sodium- and boron-codoped wurtzite ZnO, with 25% and 25% of cation sites occupied, respectively, zero stress, one Zn24Na12B12O48 special quasirandom structure (SQS) | HSE06 on r2SCAN+rVV10 geometries (remark: this method missed its lab check) | computed band gap (counting any defect levels) 3.2 eV
cation-codoped polar orthorhombic HfO2 containing Ca (3.12% of cation sites) and Mo (3.12% of cation sites), zero stress, one Hf30CaMoO64 special quasirandom structure (SQS) | DFT (LDA) (remark: not checked against measurements) | computed band gap (counting any defect levels) 1.7 eV
polar orthorhombic (Pca21) ZrO2 with Al on 12.5% of the cation sites and compensating vacancies on 3.12% of the O sites, (111) film at 0% biaxial strain, one quasi-random Zr28Al4O62 cell | HSE06 on r2SCAN+rVV10 geometries (remark: not checked against measurements; the polar phase is strongly distorted) | computed band gap (counting any defect levels) 5.3 eV
barium and tungsten co-doped HfO2, antipolar orthorhombic phase (Pbca), at 3.12% and 3.12% of cation sites, respectively, zero stress, one Hf30BaWO64 special quasirandom structure (SQS) | HSE06 on r2SCAN+rVV10 geometries (remark: not checked against measurements) | computed band gap (counting any defect levels) 3.4 eV
Be/O co-doped Al0.75Sc0.25N (8.33% Be on metal sites, 8.33% O on anion sites) constrained to the flat-layered hexagonal geometry, zero stress, one Al32Sc12Be4N44O4 special quasirandom structure (SQS) | HSE06 on r2SCAN+rVV10 geometries (remark: this method missed its lab check) | computed band gap (counting any defect levels) 3.2 eV
polar Pca2₁ phase of ZrO2 with 6.25 cat.% Al and Cl on 3.12% of anion sites, 0 GPa, one Zr30Al2O62Cl2 quasirandom supercell, lowest of the unconstrained ferroelectric switching paths found, 32 formula units | HSE06 on r2SCAN+rVV10 geometries | computed band gap (at the transition state) 5.3 eV
polar orthorhombic Hf0.5Zr0.5O2 (space group 29) with cation-site Ba at 3.12% and compensating O vacancies on 1.56% of the O sublattice, polar-phase (111) in-plane lattice, ε∥ = 0%, this phase in its lowest-energy epitaxial orientation, single quasirandom Zr16Hf15BaO63 supercell | HSE06 on r2SCAN+rVV10 geometries (remark: not checked against measurements) | computed band gap (counting any defect levels) 5.4 eV
polar Pca2₁ phase of ZrO2 with 6.25 cat.% Y and Cl on 3.12% of anion sites, zero stress, one Zr30Y2O62Cl2 special quasirandom structure (SQS) | hybrid DFT (HSE06) (remark: not checked against measurements) | computed band gap (counting any defect levels) 5.4 eV